First-principles data

HSE06+D3(BJ) gives monoclinic Hf2SnSSe5 (Cm, monoclinic) a ΔH_f of -1.16 eV/atom. HISS gives monoclinic LaHS2 (P2_1/m, monoclinic) a computed minimum direct band gap of 3.772 eV. DFT-r2SCAN gives rhombohedral Ba3Y4O9 (R-3, rhombohedral) (remark: without LO-TO splitting) a top zone-centre optical mode of 683 cm-1. SevenNet-0 (machine-learned potential) gives hexagonal RuAu3 (P-6m2, hexagonal) an arithmetic mean of the Voigt and Reuss shear moduli of 29.31 GPa, an E_VRH of 80.85 GPa, an elastic constant C11 of 207.0 GPa, an elastic constant C12 of 124.2 GPa, an elastic constant C13 of 79.07 GPa and an elastic constant C33 of 110.3 GPa.